Simulation summary

compound & space group & method & total magnetic moment per atom [μB per atom] \\
\hline
B$_2$Cs$_2$O$_7$Sb$_2$ & P$\bar{3}$m1, No. 164 & r2SCAN+rVV10 & 0.00 \\
bixbyite-type Cr$_2$O$_3$ & - & hybrid DFT (HSE06) & 0.15 \\
Ti4CN3 & Pm-3m & DFT (r2SCAN) & 0.00 \\
H$_3$Na$_3$O & Cm, No. 8 & DFT (r2SCAN) & 0.00 \\